DFT results

Q: What does DFT-PBEsol give for BaSe2S (P-421m) (-3% uniaxial strain along [100])?
A: The frequency of the lowest Γ-point optical mode (negative values denote imaginary frequencies) is 64.58 cm-1.